Computed values

With PBEsol, we obtain for the barium strontium hafnium oxide BaSrHf2O6 (space group Amm2) an average volume per atom of 14.1 A^3/atom.

With PBE, we obtain for the hafnium zirconium oxide HfZr3O8 (space group Pmmm) (external pressure of 9 GPa) (remark: doubtful) a hole effective mass (harmonic mean over directions) of 0.705 mₑ.

Calculations on fcc Nb with PBEsol yield a D(E) averaged from about 0.2 eV below to about 0.2 eV above EF of 1.525 states/eV per atom, a mean Fermi speed of 5.014 10⁵ m/s and a total energy with respect to the body-centered cubic phase of 345.1 meV per atom.

With LDA, we obtain for intermetallic Au3In (space group Pm-3m) (remark: without LO-TO splitting) an ω_max(Γ) of 144 cm^-1.

With PBEsol, we obtain for the platinum palladium nickel silicide PtPdNi2Si4 (space group Pm) a D(E) averaged from about 0.2 eV below to about 0.2 eV above EF of 0.285 states/eV per atom.

Calculations on HgZnS2 (space group Cm) with PBE yield a formation enthalpy of -0.46 eV per atom.

With PBE+D4, we obtain for ZnMgAs2O7 (space group C2) (C2 ordering, 33% unlike pairs) (remark: doubtful: it includes the strain energy of another functional's geometry) a formation enthalpy of -1.62 eV per atom.

With PBE+rVV10L, we obtain for Mg3GeO4 (space group Cm) (external pressure of 3 GPa) a computed lowest direct band-gap energy E_dir of 2.576 eV.